clean TiN(100), reaction toluidine → C7H8N* + H* (by C-H scission, with the H going to the surface's N; toluidine = p-toluidine), 1.16 nm² cell, gas at 10 Pa; transition-state theory on r²SCAN+rVV10 (remark: this method missed its lab check on sticking probabilities; the product can fall back, so it assumes a further step that takes 1 s; with estimated vibrations); log10 of the net turnover frequency in s⁻¹ at 150 °C, neglecting competing reactions: -11.4; log10 of the net turnover frequency in s⁻¹ at 250 °C, neglecting competing reactions: -9.7; log10 of the net turnover frequency in s⁻¹ at 350 °C, neglecting competing reactions: -10.3; log10 of the net turnover frequency in s⁻¹ at 450 °C, neglecting competing reactions: -10.8
amorphous SiO2 with an OH density of 4.1 per nm², holding the product of O-H* + MoOF4 → O-MoOF3* + HF, reaction MoOF3* + H2 → MoHF3(OH)*, 1.45 nm² cell, gas at 10 Pa; transition-state theory on HSE06-D3(BJ)//r²SCAN+rVV10 (remark: not checked against measurements; one patch of a glass that a learned potential made; the slab has a lower form; with estimated vibrations); decadic logarithm of the rate coefficient in s⁻¹ for reaction out of the adsorbed state at 250 °C: -13.8
diamond-cubic germanium, Li substitutional, charge -3, Li relaxed off the site, like an interstitial beside a vacancy, no free-carrier scattering, 1e20 defects/cm³; r²SCAN + T-matrix and Boltzmann transport (remark: this method missed its lab check on dopants that give free carriers; rough, as its electronic state depends on the k-points; rough, as an atom is too loosely held to be harmonic; sensitive to a small gap between the defect's levels); phonon thermal conductivity at 300 K with the defect's mass mismatch but unchanged force constants: 51.1 W m-1 K-1; lattice thermal conductivity κ_L at 300 K including only the force-constant perturbation of the defect: 21.8 W m-1 K-1
orthorhombic TiSi2 (titanium disilicide) (space group Fddd), migration of the C interstitial, with a the shortest axis and c the longest, at the highest saddle for diffusion along [100], C next to 3 Si and 2 Ti; r2SCAN; Bader charge on C: -2.35 e; V_Bader(C): 13.2 Å^3
amorphous InGaZnO4 of low density (5.24 g/cm³), O atom (neighbours Zn at 1.87 Å (which has 3 O), Zn at 1.98 Å (4 O), Zn at 2.08 Å (4 O), In at 2.20 Å (3 O); 2.55 Å from the defect) at an O vacancy (charge 0; the missing O was bonded to 3 In and 1 Zn; nearest metals In at 1.5 Å, In at 2.0 Å, Zn at 2.8 Å, In at 2.8 Å and In at 3.3 Å); r²SCAN with half a core hole (remark: such values missed their lab check; a learned potential made the glass); O K-edge absorption onset shift relative to the same atom without the defect: 0.07 eV; O K-edge absorption centroid shift relative to the same atom without the defect: -0.11 eV
isolated neutral P–Tl diatomic system, lowest electronic state found, head-on collision, by centre-of-mass energy; scalar-relativistic ωB97M-V (remark: not checked against measurements); apsis of the collision at 300 eV: 0.840 Å; apsis of the collision at 1000 eV: 0.599 Å; apsis of the collision at 3000 eV: 0.4177 Å
isolated neutral Na–Mg diatomic system, lowest electronic state found, head-on collision, by centre-of-mass energy; scalar-relativistic r²SCAN (remark: not checked against measurements); apsis of the collision at 1000 eV: 0.3364 Å; apsis of the collision at 3000 eV: 0.2037 Å
an extra Ga atom in amorphous silicon oxycarbide with 9% C and no H, charge +3, Fermi level at mid-gap, mean over cells' lowest sites; PBEsol on r²SCAN geometries (remark: not checked against measurements; the glass is a bond-switching model); E_sol (ref. bulk Ga): 5.64 eV; solution energy relative to a free gallium atom: 2.57 eV